Simulation summary

Within HSE06-D3(BJ)//r2SCAN+rVV10 with a CCSD(T) cluster correction, the reaction O-Si(SiCl3)Cl2* + NH3 → O-SiCl2(NH2)* + SiHCl3 (co-reactant's ligand exchange; following O-H* + Si2Cl6 → O-Si(SiCl3)Cl2* + HCl; the grafted Si is bonded to one O of the surface; SiCl3 = trichlorosilyl) on α-cristobalite SiO2(101) at a hydroxyl coverage of 4.9 nm⁻² (one OH per silanol Si) (1.63 nm² surface cell) (remark: not checked against measurements) is found to have a reactant Ead (negative for exothermic adsorption) of -0.57 eV, an overall reaction energy ΔE (isolated reactants → isolated products) of -0.57 eV, a reaction energy ΔEr before product desorption, referenced to the separated reactants of -1.12 eV and a desorption energy of the gaseous byproduct of 0.54 eV. Within HSE06-D3(BJ)//r2SCAN+rVV10, the reaction Ge-H* + Ti(NMe2)4 → Ge-Ti(NMe2)3* + HNMe2 (ligand exchange on a hydrogen-ended surface) on Ge(100)-(2×1) with H-Ge-Ge-H surface dimers (surface cell area 1.28 nm²) (remark: not checked against measurements) is found to have a pre-reaction adsorption energy, negative when bound of -0.80 eV, a reaction energy ΔE, separated reactants → separated products of -0.73 eV, an energy of the adsorbed products relative to the separated reactants, before desorption of -0.89 eV and a desorption energy E_des (gaseous product) of 0.17 eV. Within r2SCAN+rVV10, the reaction GeH3C4H9(g) → GeH2C4H9* + H* (dissociative adsorption) at facing atoms of two dimer rows (bare Si and bare Si) on bare Si(001)-2×1 surface (surface cell area 2.36 nm²) (remark: not checked against measurements) is found to have a pre-reaction adsorption energy, negative when bound of -0.86 eV and an energy of reaction, from isolated reactants to product of -2.26 eV.